compound & system & method & remark & result \\
\hline
Cl/Ge(001)-(2×1) & reaction Si2H6(g) + Cl* → SiH3* + SiH3Cl(g) (exchange with a surface group; the two bonds swap partners) at a surface Ge atom, surface cell area 2.56 nm² & HSE06-D3(BJ)//r²SCAN+rVV10 & not checked against measurements & E$_{ads}$ before reaction (negative = bound) -0.30 eV; overall reaction energy, from separated reactants to separated products -0.80 eV; reaction energy excluding product desorption (separated reactants to adsorbed products) -0.98 eV; desorption energy of the gaseous product 0.18 eV \\
mono-H-terminated Si(100)-(2×1) (one H bonded to each dimer atom) & etch step I(g) → I (on its neighbour Si), with the surface's Si-Si (the named bond) parted, and Si-H formed (the first reaction of I• near the Si-Si dimer bond of (*Si)2(*SiH)SiI), surface unit cell of 1.18 nm² & RPBE//r²SCAN+rVV10 & not checked against measurements; the gas has taken charge in one state, which semilocal DFT tends to put too low; without the halogen atom's spin-orbit coupling & E$_{ads}$ before reaction (negative = bound) -0.05 eV \\
α-cristobalite SiO2(101) with 4.9 single silanols per nm² & reaction CoCp(CO)2 → Co(C5H5)(CO)* + CO (neutral ligand's displacement), 1.63 nm² cell & r²SCAN+rVV10 & not checked against measurements & E$_{ads}$ before reaction (negative = bound) -0.78 eV; overall reaction energy, from separated reactants to separated products 1.45 eV; reaction energy at the most stable site found, from separated reactants to separated products 1.36 eV; reaction energy excluding product desorption (separated reactants to adsorbed products) 1.11 eV; desorption energy of the gaseous product 0.34 eV \\
β-Si$_{3}$N$_{4}$(0001) with NH$_{2}$ at 6.0 × 10¹⁴ cm⁻² and NH at 6.0 × 10¹⁴ cm⁻² & reaction N-H* + P(NMe2)3 → N-P(NMe2)2* + HNMe2 (first ligand exchange), 1.50 nm² surface cell & HSE06-D3(BJ)//r²SCAN+rVV10 & not checked against measurements & adsorption energy E$_{ads}$ of the reactant (negative = exothermic) -0.70 eV; energy of the separated products relative to the separated reactants -0.58 eV; energy change on going from infinitely separated reactants to surface-bound products, before any desorb -1.01 eV; desorption energy of the gas-phase product 0.42 eV \\